Compound  Symmetry  Case  Method  Electron affinity [eV]
Ag2AlBO4  I-4  (100) surface, 4.8 Å film  LDA  3.87